With derived from HSE06, and from the study of self-trapping (r2SCAN, with the carrier's self-interaction removed), with any spin-orbit correction, we obtain for BiAlTeO6 [P312] a computed band gap, with any spin-orbit shift, less the depth of the self-trapped electron's level of 1.03 eV.
Calculations on ThZr2O6 [P-1] with DFT (r2SCAN) yield an energy of formation of -3.84 eV per atom.